| formula | symmetry | system | theory | harmonic average of the effective mass of holes over crystal directions [mₑ] | expt. |
|---|---|---|---|---|---|
| wurtzite BeO | - | under 12 GPa | TASK | 1.292 | - |
| half-Heusler TiNiSn | #216 | under 7.5 GPa | GGA-PBE | 0.916 | - |
| omeiite (OsAs2) | #58 | - | GGA-PBE | 1.098 | - |
| rock-salt PbSe | #225 | - | r2SCAN meta-GGA | 0.129 | hole mass = 0.34 m_e (halite) |